formula & symmetry & case & functional & remark & Q (V_Ru mechanism, equilibrium, Ru-rich, from the most stable site) [eV] & equilibrium activation energy Q for diffusion via Ti vacancies in the Ru-rich limit, measured from its lowest-energy site [eV] & equilibrium activation energy Q for diffusion via Ru vacancies in the Ti-rich limit, measured from its lowest-energy site [eV] & Q (V_Ti mechanism, equilibrium, Ti-rich, from the most stable site) [eV] \\
\hline
RuTi & Pm-3m & Ge solute, rich limits from the elemental reference phases or the onset of spontaneous vacancy formation, neglecting secondary compound phases & RPBE on r2SCAN geometries & the same calculation in r2SCAN missed its lab check; this route is in doubt & 8.45 & 4.39 & 4.77 & 6.63 \\